{"formula": "LaBiCu2O2S2", "sg": "P4mm", "case": "missing O atom (v_{O})", "xc": "DD-RSH-CAM", "remark": "further charges may be stable", "(0/+2) level relative to the valence band maximum [eV]": 1.04, "(0/+2) level's depth below the conduction band minimum [eV]": 0.72}
{"formula": "AsS2", "sg": "P21", "case": "Br-on-S substitution (Br_{S}), site 2a at 0.32 0.51 0.44", "xc": "r²SCAN+rVV10 with HSE06 band edges", "(-1/+1) level relative to the valence band maximum [eV]": 1.14, "(-1/+1) level's depth below the conduction band minimum [eV]": 0.92}